trigonal Mo3VSeTe7 in P3m1, No. 156, Bi_Te center (site 6 of 7), 1/21 substitution
functional: LDA
remark: doubtful: the moment doesn't fit the electron count, so bands are partly filled on this k-mesh
calculated HOMO-LUMO energy gap ΔE_HL: 0.000 eV

NiV2O6 in Amm2, N substituting for O (2-fold site), 16.7% N
functional: PBEsol
calculated HOMO-LUMO energy gap ΔE_HL: 0.000 eV

Pb2CdSnTe4 in P2/m, As substituting for Te (next to 1 Cd, 3 Pb and 2 Sn), 6.25% As
functional: r2SCAN+rVV10
calculated HOMO-LUMO energy gap ΔE_HL: 0.000 eV

orthorhombic CrAl in Pnma, No. 62, neutral V_Cr center (next to 10 Al and 4 Cr), simulation box of 32 atoms
functional: MN12-SX
remark: doubtful
calculated HOMO-LUMO energy gap ΔE_HL: 0.000 eV
total spin moment per cell: 2 μB
largest single-site spin moment (m_max): 3.221 μB